Pd5Pt5Ru2 (space group Pmma), m/n superlattice, m = 2, n = 2 by r²SCAN → mean interatomic distance between palladium and its 12 nearest neighbouring atoms 2.765 Å